Simulation summary

Compound	Symmetry	Theory	Remark	Mixing energy relative to Na2LaBiS4 and Na2LaBiSe4 in the P2/m structure [meV atom⁻¹]
Na2LaBiSeS3	Pm	HSE	doubtful: it includes the strain energy of another functional's geometry	10.29